formula  symmetry  system  functional  result
BePtTa  Pnma  partner: Cu(111)  r2SCAN+rVV10  work of adhesion to Cu(111) by r2SCAN+rVV10 3.86 J/m²
Ta2ZrB6  P6/mmm  partner: Cu(111)  r2SCAN+rVV10  work of adhesion to Cu(111) by r2SCAN+rVV10 3.21 J/m²; wetting ratio with Cu(111) by r2SCAN+rVV10 0.86; energy of the interface with Cu(111) by r2SCAN+rVV10 1.00 J/m²
AlTa2Hf4C5  P63/mmc  partner: Cu(111)  r2SCAN+rVV10  work of adhesion to Cu(111) by r2SCAN+rVV10 4.62 J/m²